We ran r2SCAN meta-GGA on Hf3PtS3Se5 (space group P3m1, No. 156) and found that its computed band gap is 0.41 eV.
We ran B3LYP on Be3ZnS3Se (space group P3m1, No. 156) and found that its computed band gap is 4.57 eV.
When NaHI2 (space group I4/mcm) is calculated with HSE06 hybrid DFT, the computed band gap is 4.02 eV.
We ran HSE06 hybrid DFT on scandium gallium nitride (ScGa4N5) (space group I-4m2, No. 119) and found that its computed band gap is 3.01 eV.
When silver titanium chromium sulfide (Ag2TiCrS4) (space group P2/m, No. 10) (at the lattice parameters of Na2TiCrS4) is calculated with SCAN, the computed band gap is 0.00 eV.
We ran HSE06 hybrid DFT on Mo2SiGe3 (space group Amm2, No. 38) and found that its computed band gap is 0.00 eV.
We ran HSE06+D3(BJ) on sodium platinum iodide (Na2PtI6) (space group R-3, No. 148) (+1.5% strain applied along the [11-20] axis) and found that its computed band gap is 1.60 eV.
When NiAuAg2 intermetallic (space group R3m, No. 160) is calculated with HSE06 hybrid DFT, the computed band gap is 0.00 eV.
We ran HSE06 hybrid DFT on thorium phosphide (Th3P4) (space group R-3m, No. 166) and found that its computed band gap is 0.16 eV. In experiments on Th3P4 (Th3P4 type, I-43d), the band gap is 0.43 eV.
We ran r2SCAN meta-GGA on PbSnSeS (space group Pmm2, No. 25) (ε_biax = +3% in the (100) plane) (remark: doubtful: the gap is so narrow that the bands may be crossed or inverted) and found that its computed band gap is 0.03 eV.
We ran HISS on Mg7Se3Te4 (space group R3m) and found that its computed band gap is 2.98 eV.
We ran PBEsol+DMFT on Ti2BP (space group P6_3/mmc, No. 194) and found that its computed band gap is 0.00 eV.